When C$_6$H$_6$I$_2$N$_2$O (space group P$\bar{1}$) is calculated with r²SCAN+rVV10, the mean Bader charge (C) is 0.44 e, the mean Bader charge (H) is 0.23 e, the mean Bader charge (O) is -1.24 e, the mean Bader charge (N) is -1.32 e and the mean Bader charge (I) is -0.06 e.
We ran r²SCAN+rVV10 on CsH3PO3F (space group P21/c) and found that its mean Bader charge (Cs) is 0.92 e, its mean Bader charge (H) is 0.27 e, its mean Bader charge (P) is 3.66 e, its mean Bader charge (O) is -1.52 e and its mean Bader charge (F) is -0.81 e.
We ran r²SCAN+rVV10 on LiTl$_2$ScBr$_6$ (space group P2$_1$/c) and found that its mean Bader charge (Li) is 0.91 e, its mean Bader charge (Tl) is 0.72 e, its mean Bader charge (Sc) is 1.92 e and its mean Bader charge (Br) is -0.71 e.
We ran r²SCAN on Co$_7$Ru (space group Fm$\bar{3}$m) and found that its mean Bader charge (Co) is 0.06 e and its mean Bader charge (Ru) is -0.39 e.
We ran r²SCAN+rVV10 on CsYTe$_4$ (space group P4/nbm) and found that its mean Bader charge (Cs) is 0.77 e, its mean Bader charge (Y) is 1.82 e and its mean Bader charge (Te) is -0.65 e.
When RbKLiAlF$_6$ (space group R$\bar{3}$m) is calculated with r²SCAN, the mean Bader charge (Rb) is 0.91 e, the mean Bader charge (K) is 0.90 e, the mean Bader charge (Li) is 0.92 e, the mean Bader charge (Al) is 2.63 e and the mean Bader charge (F) is -0.89 e.
We ran r²SCAN on Sr$_3$CdTa$_2$O$_9$ (space group C2) and found that its mean Bader charge (Sr) is 1.64 e, its mean Bader charge (Cd) is 1.34 e, its mean Bader charge (Ta) is 2.97 e and its mean Bader charge (O) is -1.35 e.
We ran r²SCAN on SrMgAu (space group P$\bar{6}$2m) and found that its mean Bader charge (Sr) is 1.32 e, its mean Bader charge (Mg) is 1.17 e and its mean Bader charge (Au) is -2.49 e.
We ran r²SCAN on Li2PtAl2 (space group R-3m) and found that its mean Bader charge (Li) is 0.84 e, its mean Bader charge (Pt) is -4.09 e and its mean Bader charge (Al) is 1.20 e.
We ran r²SCAN on VZn2Al8 (space group C2/m) and found that its mean Bader charge (V) is 0.31 e, its mean Bader charge (Zn) is -0.59 e and its mean Bader charge (Al) is 0.11 e.
We ran r²SCAN on Sc$_2$Pt (space group P$\bar{6}$2m) and found that its mean Bader charge (Sc) is 1.51 e and its mean Bader charge (Pt) is -3.02 e.
We ran r²SCAN on Pd2InSn (space group Pmmn) and found that its mean Bader charge (Pd) is -0.65 e, its mean Bader charge (In) is 0.62 e and its mean Bader charge (Sn) is 0.67 e.